At the r2SCAN+rVV10 level, Mo (110)/W₂C (101) (ζ-Fe2N type) shows a work of separation of 4.81 J/m2, an adhesion work (no more than twice the surface energy of the metal) of 4.81 J/m2, a wetting angle θ of 64.7 ° and an equilibrium interfacial distance d0 of 1.57 Å. At the r2SCAN level, zirconium trihydride in Pm3̄n shows a mass density of 5.48 g/cc, an energy above the convex hull of competing phases of 72 meV atom⁻¹, a cohesive energy per atom of 3.58 eV atom⁻¹ and a DOS at the Fermi level of 0.21 per eV per atom. According to derived from HSE06 and from an estimate of the branch point (r2SCAN+rVV10), ordered Hg₀.₅Cd₀.₅S in Pna2₁ has a shifted branch point energy EBP above the conduction band edge of 0.04 eV. At the derived from HSE06 and from an estimate of the branch point (r2SCAN+rVV10) level, Cd₅OS₄ in P4̄m2 shows a shifted branch point energy EBP above the conduction band edge of 0.57 eV. According to r2SCAN, Ca₄Bi₂O₉ in P6₃/m has a formation enthalpy of -2.17 eV atom⁻¹. At the RPBE level, Sc₆Al₂N in Fm3̄m (compare: mixture) shows a V_RPBE of 20.01 Å³ per atom, a RPBE formation energy of -0.632 eV atom⁻¹ and a largest magnetic moment on any atom in GGA-RPBE of 0.00 μ_B. At the r2SCAN+rVV10 with HSE06 band edges level, F-43m AlAs(110) on P-3m1 BaMg2Bi2(10-11) shows a VBO (AlAs − BaMg₂Bi₂) of -1.25 eV. At the r2SCAN+rVV10 level, a PtO₂/HfSeS van der Waals heterostructure shows an interfacial binding energy (Eb) of 15.7 meV/Å², an interlayer distance d of 2.93 Å and an interface dipole potential step of 0.0649 eV. According to r2SCAN+rVV10, a body-centered cubic W (100)/cubic SrSe (100) stack (remark: this method failed a lab check: work of separation) has a work of separation of 1.38 J/m2. At the r2SCAN+rVV10 level, Cmce Ba5Sb4(001) on I4/mmm Rb2CaH4(001) shows a work of separation of 0.386 J/m2, a minimum interfacial distance of 2.72 Å and an interfacial dipole energy of 0.329 eV. According to a dielectric-dependent hybrid + SOC, the β-Al₀.₇₅In₀.₂₅GaO₃/β-Al₁.₅In₀.₂₅Ga₀.₂₅O₃ heterojunction on β-Al₁.₂₅Ga₀.₇₅O₃(010) (remark: this method failed a lab check: barrier for holes) has a VBO (β-Al₀.₇₅In₀.₂₅GaO₃ − β-Al₁.₅In₀.₂₅Ga₀.₂₅O₃) of 0.257 eV. According to r2SCAN+rVV10, a fcc Co (100)/tetragonal SnO₂ (100) stack has a minimum interfacial distance of 1.94 Å and an interfacial dipole energy of -1.59 eV. At the r2SCAN+rVV10 level, a B1 MgO (100)/cubic BaO (100) stack shows a work of separation of 0.470 J/m2, a minimum interfacial distance of 2.13 Å and an interfacial dipole energy of 1.06 eV. At the r2SCAN+rVV10 level, Mo(110) on YVO4(100) (zircon structure) shows an equilibrium interfacial distance d0 of 1.30 Å. According to r2SCAN+rVV10, a cubic FeRh (110)/hexagonal MoSe₂ (0001) stack (remark: this method failed a lab check: work of separation) has a work of separation of 1.04 J/m2. According to r2SCAN, the (10-11) surface of Y3Ni2IrAl3 in P-62m (no spin) has a γ_surf of 1.53 J/m2. At the r2SCAN+rVV10 level, a 3C-Ag (111)/hexagonal Si₃N₄ (0001) stack (remark: this method failed a lab check: work of separation) shows a work of separation of 1.51 J/m2. According to r2SCAN+rVV10 with HSE06 band edges, trigonal ZrSe₂ (0001) grown on m-LaVO₄ (001) has a VBO (ZrSe₂ − LaVO₄) of 2.52 eV and a CBO (ZrSe₂ − LaVO₄) of -1.75 eV. At the r2SCAN level, Rb₃LuNb₂O₈ in P3̄m1 shows a mean atomic volume of 18.4 Å³ per atom. At the r2SCAN+rVV10 level, a trigonal MgBr₂ (0001)/cubic Cs₂TeCl₆ (111) stack shows a work of separation of 0.216 J/m2, a minimum interfacial distance of 3.82 Å and an interfacial dipole energy of 0.0706 eV. According to r2SCAN+rVV10 with HSE06 band edges, P-421c Pd4Se(100) on Fm-3m Li2S(110) (remark: this method failed a lab check: a barrier's change between two metals on one substrate) has a ΦBn of 1.88 eV and a ΦBp of 2.44 eV. According to r2SCAN+rVV10, an orthorhombic IrGe (001)/cubic CaS (100) stack (remark: this method failed a lab check: work of separation) has a work of separation of 0.762 J/m2. According to r2SCAN+rVV10, P63/mmc La(0001) on P-3m1 CaMg2Bi2(0001) has a minimum interfacial distance of 3.20 Å and an interfacial dipole energy of 0.189 eV. According to r2SCAN+rVV10, an orthorhombic YGe (010)/cubic C (110) stack, lattice match 2 has a minimum interfacial distance of 2.06 Å.